GFN1-xTB (tight binding) predicts that monoclinic ordered AlP0.875Sb0.125 (Cm) (remark: without LO-TO splitting) has a highest-frequency Γ mode without LO–TO splitting of 434 cm⁻¹.
r²SCAN+D3(BJ) gives antifluorite K2Se (Fm-3m) (remark: without LO-TO splitting) a highest-frequency Γ mode without LO–TO splitting of 132 cm⁻¹.